First-principles data

rev-vdW-DF2 gives BCl3 adsorbed on bare Nb(110) (coverage 0.81 per nm², intact) (remark: at best metastable, as a reacted form is lower in r2SCAN+rVV10) a length of the shortest adsorbate-to-surface Cl-Nb bond of 2.57 angstrom.